Computed values

DFT-LDA gives layered hexagonal (held flat) GaN with B on 4.17% of the cation sites (clamped to the wurtzite phase's (0001) plane at -2% biaxial strain, one quasi-random Ga46B2N48 cell) (remark: not checked against measurements) a ΔE vs. wurtzite film of 635.2 meV per formula unit.

r2SCAN+rVV10 gives La-doped layered hexagonal AlN (8.33% of cation sites, layers held flat) (Al44La4N48 SQS supercell, one configuration, coherent with wurtzite (0001) at -1% biaxial strain) (remark: not checked against measurements) a ΔE vs. wurtzite film of 504.3 meV per formula unit.

HSE06 on r2SCAN+rVV10 geometries gives Sc-doped layered hexagonal GaN (50% of cation sites, layers held flat) (Ga24Sc24N48 SQS supercell, one configuration, coherent with wurtzite (0001) at +3% biaxial strain) (remark: not checked against measurements) a ΔE vs. wurtzite film of 67.6 meV per formula unit.

r2SCAN+rVV10 predicts that Sc-doped layered hexagonal GaN (8.33% of cation sites, layers held flat) (Ga44Sc4N48 SQS supercell, one configuration, coherent with wurtzite (0001) at -3% biaxial strain) (remark: not checked against measurements) has a ΔE vs. wurtzite film of 655.4 meV per formula unit.

HSE06 on r2SCAN+rVV10 geometries predicts that Sc-doped layered hexagonal GaN (41.7% of cation sites, layers held flat) (Ga28Sc20N48 SQS supercell, one configuration, coherent with wurtzite (0001) at +3% biaxial strain) (remark: not checked against measurements) has a ΔE vs. wurtzite film of 127.6 meV per formula unit.

HSE06 on r2SCAN+rVV10 geometries gives layered hexagonal (held flat) AlN with B on 16.7% of the cation sites (clamped to the wurtzite phase's (0001) plane at +1% biaxial strain, one quasi-random Al40B8N48 cell) (remark: not checked against measurements) a ΔE vs. wurtzite film of 324.6 meV per formula unit.

HSE06 on r2SCAN+rVV10 geometries predicts that layered hexagonal (held flat) GaN (clamped to the wurtzite phase's (0001) plane at -3% biaxial strain) (remark: not checked against measurements) has a ΔE vs. wurtzite film of 696.8 meV per formula unit.

r²SCAN predicts that Sc-doped layered hexagonal AlN (41.7% of cation sites, layers held flat) (Al28Sc20N48 SQS supercell, one configuration, coherent with wurtzite (0001) at +3% biaxial strain) (remark: not checked against measurements) has a ΔE vs. wurtzite film of 41.9 meV per formula unit.